[SCAN+rVV10] SnSrS2F (space group P4/nmm), (100) surface plane, 3.9 Å thick layer (remark: doubtful: it includes the strain energy of another functional's geometry): surface energy γ = 0.6 J/m^2
[vdW-DF2] Ni3Pt4Mo (space group C2/m), neutral Ni vacancy (V(Ni)) (next to 4 Mo and 8 Pt), cell size N_atoms = 32 (remark: doubtful): total spin magnetic moment of the cell = 0.006 μ_B